{"formula": "ferroelectric orthorhombic ZrO2(100) surface", "case": "5.3 Å thick layer", "xc": "GGA-PBEsol", "surface energy [J/m2]": 1.29, "experiment": "ZrO2 (monoclinic, P21/c): mean surface energy = 2.9 J/m² (surface enthalpy, hydrated surface, averaged over facets, calorimetry on nanoparticles)"}
{"formula": "Ga4PAs3(010) surface", "sg": "Cm, No. 8", "case": "10.1 Å thick layer", "xc": "DFT-LDA", "electron affinity [eV]": 4.29}
{"formula": "BeTiNi2", "sg": "P4/mmm, No. 123", "xc": "TPSS", "density of states within about 0.4 eV of the Fermi level [states/eV per atom]": 0.686}
{"formula": "PdNiGe2", "sg": "Pmn21, No. 31", "xc": "GGA-PBE", "volume [Å³/atom]": 15.2}
{"formula": "Nb5C2N3", "sg": "P-6m2", "xc": "r²SCAN", "density of states within about 0.4 eV of the Fermi level [states/eV per atom]": 0.409}
{"formula": "BaSrTi2O6", "sg": "P4mm", "case": "Na substituting for Sr, 1 in 4", "xc": "GGA-PBE", "lattice constant a [Å]": 3.929, "lattice constant c [Å]": 8.384, "mean distance from the doped site to its 12 nearest neighbours [Å]": 2.853, "change in volume per atom [%]": 1.090}
{"formula": "SnGe", "sg": "P63/mmc, No. 194", "xc": "PET-MAD-S 1.6 (machine-learned potential)", "remark": "doubtful: it relaxed to a cell whose proportions differ from the given one's by over 8%", "volume [Å³/atom]": 24.5}
{"formula": "BaCa2F6(10-10) surface", "sg": "P-3m1, No. 164", "case": "14.0 Å thick layer", "xc": "HSE06@PBE", "calculated band gap [eV]": 7.55}